{"compound": "PtPdSi2", "space_group": "P21/m", "method": "PBE", "DOS within ~0.2 eV of EF [states/eV per atom]": 0.267}
{"compound": "IrTe2(100)", "space_group": "C2/m, no. 12", "system": "film thickness 10.0 Å", "method": "PBE", "DOS within ~0.2 eV of EF [states/eV per atom]": 0.466}
{"compound": "hcp Li", "space_group": "P63/mmc", "system": "(0001) surface, 15.0 Å film", "method": "revPBE", "DOS within ~0.2 eV of EF [states/eV per atom]": 0.483}
{"compound": "VSSe", "space_group": "P63mc, no. 186", "system": "two-dimensional (2D) nanosheet, layer count 3", "method": "LDA", "DOS within ~0.2 eV of EF [states/eV per atom]": 0.806}
{"compound": "LiZnN", "system": "(110) film, about 10 Å thick, with Cu for the outermost Li", "method": "PBEsol", "DOS within ~0.2 eV of EF [states/eV per atom]": 0.048}
{"compound": "ScGe(001)", "space_group": "Cmcm, no. 63", "system": "film thickness 16.8 Å", "method": "LDA", "DOS within ~0.2 eV of EF [states/eV per atom]": 0.542}
{"compound": "FePTe3", "space_group": "C2/m, no. 12", "system": "two-dimensional (2D) nanosheet, layer count 2", "method": "r2SCAN", "remark": "doubtful", "DOS within ~0.2 eV of EF [states/eV per atom]": 0.284}
{"compound": "3R-NbSe2", "system": "two-dimensional (2D) nanosheet, layer count 2", "method": "LDA", "DOS within ~0.2 eV of EF [states/eV per atom]": 0.856}
{"compound": "Th2Ag", "system": "(101) slab, ~9 Å thick, outermost Ag replaced by Zn", "method": "PBEsol", "DOS within ~0.2 eV of EF [states/eV per atom]": 1.385}
{"compound": "PtTe(11-20)", "space_group": "R-3m, no. 166", "system": "film thickness 5.9 Å", "method": "PBE", "DOS within ~0.2 eV of EF [states/eV per atom]": 0.613}
{"compound": "Ir2Cu(101)", "space_group": "I4/mcm, no. 140", "system": "film thickness 7.1 Å", "method": "PW91", "DOS within ~0.2 eV of EF [states/eV per atom]": 1.089}
{"compound": "ZrRuP", "space_group": "Pnma", "system": "(001) surface, 3.6 Å film", "method": "PBE", "DOS within ~0.2 eV of EF [states/eV per atom]": 0.666}